Crystal  Case  Method  Remark  Bond length C-H [Å]  Shortest bond length C-C [Å]  Longest bond length C-C [Å]  Bond length C-Hf [Å]  Height above the adsorbate-free surface's top heavy atom [Å]
SiO2(101) (α-cristobalite, single SiOH: 4.9 nm⁻²)  C atom (in C10H18HfNO; bonded to H, 2 C and Hf; one of 5 alike) of the adsorbed product of the step O-Hf(C5H5)(NMe2)2* + iPrOH → O-Hf(C5H5)(NMe2)(OiPr)* + HNMe2 (earlier: HfCp(NMe2)3 binds at O-H and loses NMe2 as HNMe2), coverage 0.61 per nm²  r2SCAN+rVV10  the product may have lower forms  1.08  1.41  1.42  2.55  2.8